Calculated properties

Q: What does PBEsol against the same mixture relaxed again give for Ta3Cr3N [Fd-3m] (compare: mixture)?
A: The E(compound) − E(competing-phase mixture) in PBEsol is -65 meV/atom.

Task: estimate the PBEsol against the same mixture relaxed again result for Ni3Si2 [Cmcm] (compare: mixture).
Answer: E(compound) − E(competing-phase mixture) in PBEsol 3 meV/atom